Simulation summary

Pt(111) (clean surface), methoxo(methyl)bis(methylcyclopentadienyl)hafnium adsorbed, surface cell area 1.07 nm² by r2SCAN+rVV10 (remark: its electronic state is in doubt) -> shortest distance from the molecule's C to the surface's Pt 2.05 Å, elongation of the molecule's most stretched Hf-C bond on adsorption 10 %, net Bader charge of the adsorbed molecule 0.49 e